Computed values

C4H5ON2I (P-1), electrons | r²SCAN + spin-orbit coupling | Seebeck coefficient at 900 K (doping 1e+18 per cm³) -761 μV/K | Seebeck coefficient at 900 K (doping 1e+19 per cm³) -563 μV/K | Seebeck coefficient at 900 K (doping 1e+20 per cm³) -364 μV/K | Seebeck coefficient at 900 K (doping 1e+21 per cm³) -166 μV/K
α-mercurous molybdate (C2/c), p-type carriers | HSE06 + spin-orbit coupling | Seebeck coefficient at 900 K (doping 1e+18 per cm³) 707 μV/K | Seebeck coefficient at 900 K (doping 1e+19 per cm³) 509 μV/K | Seebeck coefficient at 900 K (doping 1e+20 per cm³) 315 μV/K | Seebeck coefficient at 900 K (doping 1e+21 per cm³) 138 μV/K
Cs2S2 (dicesium disulfide) (Immm), p-type carriers | r²SCAN + spin-orbit coupling | Seebeck coefficient at 900 K (doping 1e+18 per cm³) 719 μV/K | Seebeck coefficient at 900 K (doping 1e+19 per cm³) 521 μV/K | Seebeck coefficient at 900 K (doping 1e+20 per cm³) 325 μV/K | Seebeck coefficient at 900 K (doping 1e+21 per cm³) 149 μV/K
BaGa2O4 (barium gallate) (Cc), mobile electrons | HSE06 + spin-orbit coupling | Seebeck coefficient at 900 K (doping 1e+18 per cm³) -517 μV/K | Seebeck coefficient at 900 K (doping 1e+19 per cm³) -321 μV/K | Seebeck coefficient at 900 K (doping 1e+20 per cm³) -142 μV/K
In2GeS (I-42d), mobile electrons | HSE06 + spin-orbit coupling | Seebeck coefficient at 900 K (doping 1e+18 per cm³) -270 μV/K | Seebeck coefficient at 900 K (doping 1e+19 per cm³) -129 μV/K
Ba2Sn (Pnma), holes | HSE06 + spin-orbit coupling | Seebeck coefficient at 900 K (doping 1e+18 per cm³) -82 μV/K | Seebeck coefficient at 900 K (doping 1e+19 per cm³) 146 μV/K | Seebeck coefficient at 900 K (doping 1e+20 per cm³) 226 μV/K | Seebeck coefficient at 900 K (doping 1e+21 per cm³) 106 μV/K
In3AsS3 (Cm), p-type carriers | HSE06 + spin-orbit coupling | Seebeck coefficient at 900 K (doping 1e+18 per cm³) 669 μV/K | Seebeck coefficient at 900 K (doping 1e+19 per cm³) 473 μV/K | Seebeck coefficient at 900 K (doping 1e+20 per cm³) 275 μV/K | Seebeck coefficient at 900 K (doping 1e+21 per cm³) 77 μV/K
ordered Mg0.5Zn0.5Se0.5S0.5 (P3m1), p-type carriers | r²SCAN + spin-orbit coupling | Seebeck coefficient at 900 K (doping 1e+18 per cm³) 670 μV/K | Seebeck coefficient at 900 K (doping 1e+19 per cm³) 472 μV/K | Seebeck coefficient at 900 K (doping 1e+20 per cm³) 282 μV/K | Seebeck coefficient at 900 K (doping 1e+21 per cm³) 128 μV/K
CuMo2SbO8 (C2/c), p-type carriers | HSE06 + spin-orbit coupling (remark: The holes are so heavy that they may hop rather than move in bands, which the calculation assumes) | Seebeck coefficient at 900 K (doping 1e+18 per cm³) 405 μV/K | Seebeck coefficient at 900 K (doping 1e+19 per cm³) 614 μV/K | Seebeck coefficient at 900 K (doping 1e+20 per cm³) 420 μV/K | Seebeck coefficient at 900 K (doping 1e+21 per cm³) 218 μV/K
ErAgPb (P-62m), mobile electrons | r²SCAN + spin-orbit coupling (remark: The undoped crystal's own electrons and holes change the coefficient by 10 μV/K or more up to 10²⁰ per cm³ at 300 K, up to 10²¹ at 600 K and up to 10²¹ at 900 K, and the second set's often at heavier doping and lower temperature too. Those values hang on the overlap, and on giving electrons and holes the same relaxation time. r2SCAN can close a real gap. In the DFT code and without spin-orbit coupling, HSE06 gives these bands no gap) | Seebeck coefficient at 900 K (doping 1e+18 per cm³) -4 μV/K | Seebeck coefficient at 900 K (doping 1e+19 per cm³) -4 μV/K | Seebeck coefficient at 900 K (doping 1e+20 per cm³) -9 μV/K | Seebeck coefficient at 900 K (doping 1e+21 per cm³) -27 μV/K
MgSnF6 (magnesium hexafluorostannate) (R-3), mobile electrons | HSE06 + spin-orbit coupling | Seebeck coefficient at 900 K (doping 1e+18 per cm³) -582 μV/K | Seebeck coefficient at 900 K (doping 1e+19 per cm³) -384 μV/K | Seebeck coefficient at 900 K (doping 1e+20 per cm³) -196 μV/K | Seebeck coefficient at 900 K (doping 1e+21 per cm³) -60 μV/K
SbSe (Imm2), mobile electrons | r²SCAN + spin-orbit coupling (remark: The undoped crystal's own electrons and holes change the coefficient by 10 μV/K or more up to 10¹⁹ per cm³ at 300 K, up to 10²⁰ at 600 K and up to 10²⁰ at 900 K, and the second set's often at heavier doping and lower temperature too. Those values, of which some even have their sign reversed, hang on the overlap, and on giving electrons and holes the same relaxation time. r2SCAN can close a real gap. HSE06 gives these bands a gap of 0.02 eV) | Seebeck coefficient at 900 K (doping 1e+18 per cm³) -20 μV/K | Seebeck coefficient at 900 K (doping 1e+19 per cm³) -29 μV/K | Seebeck coefficient at 900 K (doping 1e+20 per cm³) -105 μV/K | Seebeck coefficient at 900 K (doping 1e+21 per cm³) -88 μV/K
DyP (Fm-3m), holes | r²SCAN + spin-orbit coupling (remark: The undoped crystal's own electrons and holes change the coefficient by 10 μV/K or more up to 10²⁰ per cm³ at 300 K, up to 10²¹ at 600 K and up to 10²¹ at 900 K, and the second set's often at heavier doping and lower temperature too. Those values, of which some even have their sign reversed, hang on the overlap, and on giving electrons and holes the same relaxation time. r2SCAN can close a real gap. In the DFT code and without spin-orbit coupling, HSE06 gives these bands no gap) | Seebeck coefficient at 900 K (doping 1e+18 per cm³) -12 μV/K | Seebeck coefficient at 900 K (doping 1e+19 per cm³) -12 μV/K | Seebeck coefficient at 900 K (doping 1e+20 per cm³) -8 μV/K | Seebeck coefficient at 900 K (doping 1e+21 per cm³) 30 μV/K
BaPt4As6 (C2/c), mobile electrons | r²SCAN + spin-orbit coupling (remark: The undoped crystal's own electrons and holes change the coefficient by 10 μV/K or more up to 10¹⁸ per cm³ at 600 K and up to 10¹⁹ at 900 K, and the second set's often at heavier doping and lower temperature too. Those values hang on the gap, and on giving electrons and holes the same relaxation time. r2SCAN usually makes a gap too narrow. HSE06 gives these bands a gap of 0.64 eV) | Seebeck coefficient at 900 K (doping 1e+18 per cm³) -103 μV/K | Seebeck coefficient at 900 K (doping 1e+19 per cm³) -249 μV/K | Seebeck coefficient at 900 K (doping 1e+20 per cm³) -194 μV/K | Seebeck coefficient at 900 K (doping 1e+21 per cm³) -73 μV/K
LaO(NO3) (Pcca), holes | r²SCAN + spin-orbit coupling | Seebeck coefficient at 900 K (doping 1e+18 per cm³) 819 μV/K | Seebeck coefficient at 900 K (doping 1e+19 per cm³) 621 μV/K | Seebeck coefficient at 900 K (doping 1e+20 per cm³) 423 μV/K | Seebeck coefficient at 900 K (doping 1e+21 per cm³) 228 μV/K
Ca3Ga3SbSi2O14 (P321), p-type carriers | HSE06 + spin-orbit coupling (remark: The holes are so heavy that they may hop rather than move in bands, which the calculation assumes) | Seebeck coefficient at 900 K (doping 1e+18 per cm³) 876 μV/K | Seebeck coefficient at 900 K (doping 1e+19 per cm³) 677 μV/K | Seebeck coefficient at 900 K (doping 1e+20 per cm³) 479 μV/K | Seebeck coefficient at 900 K (doping 1e+21 per cm³) 280 μV/K